Simulation summary

Al (Fm-3m), unsupported 1.83-nm-thick nanosheet with (110) faces, made, 13-atomic-layer-thick film | RPBE on rescaled r2SCAN geometries | Fermi-level DOS per atom 0.430 states/(eV atom)
ZrN (Fm-3m), free-standing 1.19 nm thick (111) film, 9 atomic layers, both faces Zr-terminated | PBEsol on rescaled r2SCAN geometries | Fermi-level DOS per atom 0.642 states/(eV atom)
Os (P63/mmc), isolated [10-10] nanowire with a diameter of 0.55 nm, made, 8 atoms per period | r2SCAN (remark: magnetic here, unlike the bulk, perhaps spuriously; functionals differ widely on its moments; its moments gain little, and may vanish with more k-points; a lower magnetic state may have been missed) | Fermi-level DOS per atom 0.898 states/(eV atom)
amorphous TaC, melt-quenched | LDA on PBEsol geometries (remark: some light atoms bonded to each other; a learned potential made the glass) | DOS(EF) 0.35 states/(eV atom) | energy above the Fm-3m crystal 0.617 eV/atom
MoP (P-6m2), isolated [0001] nanowire with a diameter of 0.59 nm, made, Mo3P3 per period, 6 atoms in total | r2SCAN | Fermi-level DOS per atom 0.0843 states/(eV atom)
Mo (Im-3m), free-standing 0.67 nm thick (110) film, 3 atomic layers, with 7.1 N atoms/nm² adsorbed in an ordered layer on the top face | r2SCAN | DOS at EF per conductor atom 0.630 states/(eV atom)
NiSi2 (Fm-3m), free-standing 3.11 nm thick (111) film, 30 atomic layers, both faces Si-terminated and cut 0.78 Å above the next Ni layer | RPBE on rescaled r2SCAN geometries | Fermi-level DOS per atom 0.300 states/(eV atom)
TaSi2 (P6222), disorder due to antisite defects, long-range order parameter S = 0.76, with 1 fully ordered and 0 fully disordered | r2SCAN on PBEsol geometries | Fermi-level DOS per atom 0.32 states/(eV atom) | energy per atom relative to the perfect crystal 0.251 eV/atom
NiSi (Pnma), randomly placed Ni atoms on Si sites, 3.1 per 100 lattice sites, or 6% of the Si sites | PBEsol (remark: a cell changed shape, which a film might not allow) | Fermi-level DOS per atom 0.31 states/(eV atom)
amorphous Ir65N35 (a-Ir65N35), from a melt-quench simulation | PBEsol (remark: some light atoms bonded to each other; partly a metal with trapped N2 molecules; its elements have begun to separate, so it may depend on the cell's size; not fully relaxed; a learned potential made the glass) | DOS(EF) 0.72 states/(eV atom)
W (Im-3m), unsupported 0.67-nm-thick nanosheet with (110) faces, made, thickness: 3 atomic layers, adsorbate: O (ordered, top side only), coverage: 7 atoms/nm² | RPBE on rescaled r2SCAN geometries | DOS at EF per conductor atom 0.804 states/(eV atom)
AlIr (Pm-3m), unsupported 3.14-nm-thick nanosheet with (100) faces, made, 21 atomic planes, top and bottom surfaces terminated by aluminum | PBEsol on rescaled r2SCAN geometries | Fermi-level DOS per atom 0.308 states/(eV atom)